DFT results

We ran PBE0-D3(BJ)//ωB97X-D3(BJ) on the gas-phase DEA reaction BHI + e⁻ → BH⁻ + I (remark: not checked against measurements) and found that its thermochemical reaction threshold ΔE(0 K) is 2.82 eV.